| crystal | symmetry | case | functional | result |
|---|---|---|---|---|
| ε-elemental iron | - | +2.4% [11-20]/[1-100] shear strain | r2SCAN | density of electronic states g(E) within roughly 0.2 eV on either side of the Fermi level 1.145 states/eV per atom; average Fermi velocity 3.743 10⁵ m/s; strain-induced change in total energy 3.678 meV/atom; shearing stress 4.908 GPa |
| tetragonal PdNiSi | P4/nmm, no. 129 | - | PBEsol | density of electronic states g(E) within roughly 0.2 eV on either side of the Fermi level 0.135 states/eV per atom; G_H 75.27 GPa; E_Hill 201.6 GPa; elastic stiffness c11 259.6 GPa; elastic stiffness c12 189.5 GPa; elastic stiffness c13 155.4 GPa |
| cubic GaCo6MgC2 | Fm-3m, no. 225 | uniaxially strained by +3% along [111], zero transverse strain | BEEF-vdW | density of electronic states g(E) within roughly 0.2 eV on either side of the Fermi level 0.669 states/eV per atom; spin polarization around the Fermi energy -42.51 %; largest local magnetic moment (spin contribution) 0.230 Bohr magnetons |
| monoclinic MoVTi3C5 | Cm, no. 8 | - | MS0 | density of electronic states g(E) within roughly 0.2 eV on either side of the Fermi level 0.296 states/eV per atom |